First-principles data

Within RPBE//rev-vdW-DF2, the reaction Rh(CH2CHCHCH2)* → Rh* + CH2CHCHCH2* on Rh(100) is found to have a forward activation barrier from the adsorbed reactant of 0.46 eV.

Within LAK ΔSCF on r2SCAN geometries, a Ga atom (neighbours O at 1.83, 1.85 and 1.87 Å; H at 1.55 Å; nearest metal Ga at 3.08 Å; 1.55 Å from the defect) at an O vacancy holding one H (charge -1; as H on metal; the missing O was bonded to 3 Ga and 1 Zn; nearest metals Ga at 1.6 Å, Ga at 1.7 Å, Ga at 2.3 Å, Zn at 2.6 Å and Ga at 3.4 Å) in gallium zinc oxide (amorphous, 5 Ga per 1 Zn) (remark: not checked against measurements; a learned potential made the glass; metals trap two of the electrons; without the cell's charged background, about 0.2 eV higher per unit of positive charge) is found to have an E_B(Ga 2p) − ⟨E_B(Ga 2p, defect-free film)⟩ of -0.38 eV.

the reactant complex of the gas-phase abstraction Ir(MeCp)(chd) + O → Ir(cyclo[CH2CHCHCHCHCH])(MeCp) + OH (triplet; chd: 1,3-cyclohexadiene) was studied in ωB97X-D3(BJ), where its scissile C–H bond distance equals 1.10 Å, its bond order (Mayer) of the C–H bond broken on going from reactants to products equals 0.93, its r(O–H) for the bond made in the reaction equals 2.40 Å and its bond order (Mayer) of the O–H bond formed on going from reactants to products equals 0.00.

The band of the antisymmetric Hf-N stretch of N bonded to two C and Hf (mixed with the rock of CH3 bonded to N; one mode per cell) at the reacting site after the step O-H* + Hf(NMe2)4 → O-Hf(NMe2)3* + HNMe2 on hydroxyl-terminated MgO(111) (bridging OH, 13.1 nm⁻²) (0.9 nm² cell) was studied in PBEsol (remark: not checked against measurements; the product may have lower forms; rough, from few k-points), where its absolute IR intensity A per cell (E ∥ surface, both directions summed) equals 91 km/mol.

Within r²SCAN, sulfur atom replacing aluminum at the Σ3 [1-10](111) symmetric tilt grain boundary in IrAl of CsCl type (substituting on the most compressed Al site, one solute atom per 0.62 nm²) (remark: not checked against measurements) is found to have a solute segregation energy, referenced to a substitutional site in bulk IrAl (negative values favour segregation) of -1.89 eV.

Interstitial Mn in hexagonal La2O3 (P-3m1) was studied in HSE06, where its nearest-neighbor Mn-O distance (charge state +5) equals 1.93 Å, its nearest-neighbor Mn-O distance (charge state +4) equals 1.77 Å, its nearest-neighbor Mn-O distance (charge state +3) equals 1.93 Å, its nearest-neighbor Mn-O distance (charge state +2) equals 2.01 Å, its nearest-neighbor Mn-O distance (charge state +1) equals 1.97 Å and its nearest-neighbor Mn-O distance (charge state -1) equals 1.82 Å.

Within DD-PBE0 on HSE06 geometries, S on Si's site in diamond cubic Si (Fd-3m) (charge +1, spin 1/2, about Td symmetry, nucleus: Si with 3 Si at 2.34 Å and 1 S at 2.44 Å, with the most spin, mean of 4 alike) (remark: the isotropic part lacks core polarization) is found to have an A_iso(²⁹Si) of -22.6 MHz and an A_dip(²⁹Si) (A∥ = A_iso + 2A_dip) of -11.5 MHz.

Within r2SCAN+rVV10, the reaction I(g) → I(surface) on ZrN (100) surface, bare before adsorption, with 2.4 × 10¹⁴ I atoms/cm² adsorbed (0.84 nm² cell) (remark: not checked against measurements) is found to have an average reaction energy from zero to this coverage of -3.74 eV.

Within transition-state theory with Eckart tunneling on ωB97M-V//ωB97X-D3(BJ), the gas-phase abstraction reaction of O atoms with Ga(C2H5)3 to give Ga(CH3CH)(C2H5)2 and OH (remark: in ωB97M-V at 300 °C it's limited by collisions, so only an upper bound; overstated, as the saddle lies below the reactants; the pair may be trapped as a complex) is found to have a log10 per-collision reaction probability (HPL, 100 °C) of 0.0, a log10 per-collision reaction probability (HPL, 200 °C) of 0.0, a log10 per-collision reaction probability (HPL, 300 °C) of 0.0 and a log10 per-collision reaction probability (HPL, 400 °C) of 0.0.

The Y_Ge defect in quartz-type GeO2 (charge +2, spin 3/2, about C1 symmetry, nucleus: Ge with 4 O at 1.74 to 1.79 Å, 1.79 Å from the atom with the most spin) was studied in r2SCAN on HSE06 geometries (remark: a lower, rearranged state exists; a state with opposed spins is lower; the ground state is unsure; the isotropic part lacks core polarization), where its a_iso(⁷³Ge) equals 9.14 MHz and its ⁷³Ge dipolar hyperfine constant T (A∥ = a_iso + 2T) equals 0.16 MHz.

Within BEEF-vdW on rev-vdW-DF2 geometries, an ordered monolayer of the phosphonic acid C11H25O4P (R-PO(OH)2 → RPO3H* + ½ H2, R = 11-hydroxyundecyl) on bare RuAl(110) (3.19 molecules per nm², 2 per cell) (remark: not checked against measurements; r2SCAN+rVV10's magnetism here may be an artefact) is found to have a monolayer formation energy per molecule from the uncoated substrate and the vapor (negative values favorable) of -2.29 eV and a surface work function prior to functionalisation of 4.91 eV.

Within r2SCAN+rVV10//rev-vdW-DF2, the reaction Hf(cyclo[CCHCHCHCH])(NH)Cl* → Hf(NH)Cl* + cyclo[CCHCHCHCH]* on Hf/N-terminated HfN(100) (remark: the same calculation in rev-vdW-DF2 missed its lab check; the saddle has no imaginary mode on a rigid slab; a much lower path may exist; DFT didn't follow the whole path) is found to have a forward activation barrier from the adsorbed reactant of 2.46 eV.

Si on Hf's site next to Ti on Hf's site in HfO2 (Pca21) (charge -3, spin 3/2, about C1 symmetry, nucleus: O with 1 Si at 1.67 Å, 1 Hf at 2.11 Å and 1 Ti at 2.20 Å, 2.2 Å from the atom with the most spin) was studied in r2SCAN on HSE06 geometries (remark: a state with opposed spins is lower; the ground state is unsure; the electron may be partly the host's own; in a test radical the isotropic part was over 25% off the all-electron value), where its isotropic part of the ¹⁷O hyperfine tensor equals -15.6 MHz and its uniaxial hyperfine constant b of the oxygen-17 nucleus (A∥ = a + 2b) equals -2.86 MHz.

Within optB86b-vdW on r2SCAN geometries, interstitial Li in W (Pm-3n) (remark: not checked against measurements) is found to have a Li defect formation energy (reference: elemental bulk Li) of 5.20 eV.

an O3≡Ge• dangling bond near the GeO2/Ge(001) interface (3.7 Å into the amorphous GeO2 from interface 2, total charge 0, reaction: Ge-Cl + H2O → Ge-OH + HCl) was studied in RPBE + transition-state theory with a kT/h prefactor (remark: one path at one site in one model; an end point may not be fully relaxed; not checked against measurements), where its log10 k_f (k_f in s⁻¹, ZPE-corrected) at 125 °C equals 7.3, its log10 k_f (k_f in s⁻¹, ZPE-corrected) at 400 °C equals 9.8, its log10 of the backward rate constant in s⁻¹, including ZPE correction, at 125 °C equals -1.9 and its log10 of the backward rate constant in s⁻¹, including ZPE correction, at 400 °C equals 4.4.

(In, H) co-doped rutile TiO2 (2 Ti-site In and 2 interstitial H in 8 f.u.) (lowest arrangement found, stress-free, space group Pm, the ideal rutile cell's axes a ≤ b) was studied in r2SCAN+rVV10 (remark: not checked against measurements; another form of the cell is lower in this method; undoped rutile TiO2 comes out much too soft; includes local shifts around the defects), where its average Ti polar off-centering along a equals 0.003 Å, its site-averaged Ti polar displacement δ_b equals 0.050 Å and its mean polar displacement Δ_Ti along c equals 0.000 Å.

Within HSE06 on r2SCAN geometries, an O atom (bonded to 1 In and 2 Ga; 3.83 Å from the defect) at an O vacancy (charge 0; the missing O was bonded to 1 Ga and 3 Zn; nearest metals Zn at 1.5 Å, Ga at 2.2 Å, Zn at 2.4 Å, Zn at 2.6 Å and Ga at 3.1 Å) in amorphous InGaZnO_x (In/Ga/Zn molar ratio 1/3/6) (remark: such values missed their lab check; a learned potential made the glass; it may ionize in a larger cell) is found to have a ¹⁷O quadrupolar coupling constant C_Q of 5.02 MHz.

AlH(CH3)2* → AlH(CH3)* + CH3* on Br-precovered, Al-terminated Al3Ta(110) (7.2 Br/nm²) (1.4 nm² cell) was studied in harmonic transition-state theory on RPBE//rev-vdW-DF2 (remark: the layer has a lower arrangement that the search missed; the surface itself rearranges; counts from the reactant's rearranged layer; the top may be too high, as its layer is in a higher form than the reactant's; may include a further rebuilding of the surface; any barrier to entering the layer is left out), where its log10 of the reactive sticking coefficient at 300 °C, neglecting site blocking by the layer equals -12.7.

Within r²SCAN, the Os_Nb defect in NbN (#187) is found to have a QTAIM atomic charge q(Os) of 0.57 e, an Os site moment, m(Os) of 0.6 μ_B, a defect relaxation volume of -1.0 Å3, a closest Os-N contact of 2.16 Å and a closest Os-Nb contact of 2.79 Å.

The Cu-N pair (Cu on Ru's site and interstitial N) in Ru (P63/mmc) (96-site supercell, 2.02 Å apart, sharing 2 host neighbours, N beside 5 Ru) was studied in r²SCAN, where its relaxation volume change ΔV_rel on pairing equals -0.5 Å3, its largest shift in position of any host atom equals 0.11 Å, its QTAIM atomic charge q(Cu) equals 0.22 e, its closest Cu-Ru contact equals 2.55 Å, its Cu off-site displacement equals 0.14 Å and its QTAIM atomic charge q(N) equals -1.09 e.

Within transition-state theory with Eckart tunneling on PBE0-D3(BJ)//ωB97X-D3(BJ), the gas-phase oxidative addition Ir(hfac)(CO)2 + CH4 → IrH(hfac)(CH3)(CO)2 (hfac: hexafluoroacetylacetonate) (remark: the same calculation in ωB97M-V missed its lab check on rates; may be far slower at low pressure) is found to have a log10 of the bimolecular rate constant in cm³/(molecule·s) at 100 °C (high-pressure limit) of -32.8, a log10 of the bimolecular rate constant in cm³/(molecule·s) at 200 °C (high-pressure limit) of -28.5, a log10 of the bimolecular rate constant in cm³/(molecule·s) at 300 °C (high-pressure limit) of -25.6 and a log10 of the bimolecular rate constant in cm³/(molecule·s) at 400 °C (high-pressure limit) of -23.5.

Within HSE06-D3(BJ)//r2SCAN+rVV10, the reaction O-SiMe(OMe)2* + H2O → O-SiMe(OH)(OMe)* + MeOH (co-reactant's ligand exchange; following O-H* + SiMe(OMe)3 → O-SiMe(OMe)2* + MeOH; the grafted Si is bonded to one O of the surface) on OH-terminated α-cristobalite SiO2(101) with 4.9 OH nm⁻² as single silanols (1.63 nm² cell) (remark: not checked against measurements) is found to have a pre-reaction adsorption energy (negative = energetically favorable) of -0.71 eV, an E(separated products) − E(separated reactants) of 0.08 eV, a reaction energy from separated reactants to separated products at the most favorable site found of -0.03 eV, an energy change on going from infinitely separated reactants to surface-bound products, before any desorb of -0.72 eV and a ΔE_des (gaseous product) of 0.81 eV.

A Ga atom (bonded to 5 O at 1.84 to 2.08 Å) in indium gallium oxide (amorphous, 1 In per 5 Ga) (defect-free, quenched sample 7) was studied in r²SCAN (remark: such values missed their lab check; a learned potential made the glass; the sign means little, as η is near 1), where its NQCC C_Q for Ga-71 equals -21.6 MHz and its quadrupolar asymmetry parameter η_Q equals 0.90.

P21/c Hf0.5Zr0.5O2 with 12.5% of the cations replaced by La, charge-balanced by O vacancies at 3.12% site concentration (clamped to the polar phase's (001) plane at +2% biaxial strain, in its own lowest orientation, one quasi-random Hf14Zr14La4O62 cell) was studied in r²SCAN (remark: not checked against measurements; the polar phase is strongly distorted), where its energy referenced to the polar Pca21 film equals -40.4 meV per formula unit.

Within LAK on r2SCAN geometries, AlSb (space group F-43m) doped with 2.7×10²⁰ cm⁻³ Be occupying 1.56% of the Al sublattice (periodic array of neutral dopants, at the undoped r2SCAN+rVV10 lattice, no spin-orbit coupling) (remark: not checked against measurements) is found to have a Fermi energy below the valence band edge for jellium doping of the pure host to the same hole density of 0.115 eV.

Within r2SCAN+rVV10, a Si dangling bond (backed by two N and one O) near the interface of Si2N2O on Si(001) (3.4 Å into the amorphous Si2N2O from interface 2, total charge 0, reaction: Si• + HF → Si-F + H) (remark: one path at one site in one model; the released atom ends up bonded, not free; an end point may not be fully relaxed; more than one step, with one saddle converged; not checked against measurements) is found to have an apparent activation energy relative to the separated neutral dangling bond and gas-phase HF of 0.88 eV.

the surface reaction CH2CCHC_ads → CH2CCC_ads + H_ads on CoSi2(110), Co/Si termination was studied in harmonic transition-state theory on rev-vdW-DF2 (remark: this method missed its lab check on barriers), where its log₁₀ of the forward rate constant k_f (s⁻¹) at 200 °C equals 3.8, its log₁₀ of the forward rate constant k_f (s⁻¹) at 300 °C equals 5.5, its log₁₀ of the forward rate constant k_f (s⁻¹) at 400 °C equals 6.7 and its base-10 logarithm of the per-site reverse rate constant in s⁻¹ at 300 °C and unit coverages equals 8.8.

Within HSE06 on r2SCAN geometries, an H atom (neighbours Zn at 1.57 Å (which has 3 O), In at 2.02 Å (4 O); nearest O at 2.36 and 2.54 Å) at an O vacancy with one H 3.6 Å away (charge -1; as H on metal; the missing O was bonded to 2 In and 2 Zn; the metals nearest to the vacant site are In at 1.8 Å, In at 2.1 Å, Zn at 2.3 Å, Zn at 2.4 Å and In at 3.5 Å) in amorphous InGaZnO_x (In/Ga/Zn molar ratio 1/1/4) (remark: such values missed their lab check, which had only other elements; a learned potential made the glass; it may ionize in a larger cell; metals trap two of the electrons, and in HSE06 such forms are almost never as stable as charge +1) is found to have a C_Q (e²qQ/h) of ²H of 0.080 MHz and a quadrupolar asymmetry parameter η_Q of 0.24.

The Sn_Ga–H_i pair in zinc-blende GaAs (charge +1, spin 1/2, about C3v symmetry, nucleus: As with 1 H at 1.56 Å, 3 Ga at 2.48 Å and 1 Sn at 2.95 Å, 2.95 Å from the atom with the most spin) was studied in HSE06 (remark: this charge is never the stable one; the isotropic part lacks core polarization; in a test radical the isotropic part was over 25% off the all-electron value), where its ⁷⁵As isotropic hyperfine coupling constant a_iso equals 421 MHz and its ⁷⁵As dipolar hyperfine coupling A_dip (A∥ = A_iso + 2A_dip) equals -16.8 MHz.

Within optB88-vdW//rev-vdW-DF2, the reaction SiH3Br* → SiH2Br* + H* on Si-terminated ZrSi2(021) (axes c < a < b) (remark: not checked against measurements) is found to have a reaction energy at infinite separation of the adsorbed species of -1.17 eV.

the reaction ZrCpCl3* + AlI3* → ZrCpCl2* + AlClI3* on Al-terminated D023-ZrAl3(110) was studied in RPBE//rev-vdW-DF2 (remark: this method puts whole depositions too far uphill), where its reaction energy at infinite separation of the adsorbed species equals 0.28 eV.

Within r²SCAN, an extra Ga atom in amorphous La2O3 (charge +1, mean over cells' lowest sites) (remark: this method missed its lab check; a learned potential made the glass; charge or spin leaves the guest in some cells) is found to have a shortest interatomic distance from Ga of 1.92 Å.